Computed values

crystal  system  theory  remark  ¹⁷O quadrupolar coupling constant C_Q [MHz]
InGaZnO4 in the amorphous state  O atom (bonded to 1 In and 3 Zn; 2.93 Å from the defect) at an O vacancy holding one H (charge -1; as H on metal; the missing O was bonded to 2 Ga and 1 Zn; nearest metals Zn at 1.6 Å, Ga at 1.8 Å, Ga at 1.9 Å, Zn at 3.2 Å and In at 3.3 Å)  LAK on r2SCAN geometries  such values missed their lab check; a learned potential made the glass; it may ionize in a larger cell; metals trap two of the electrons, and in HSE06 such forms are almost never as stable as charge +1  -1.81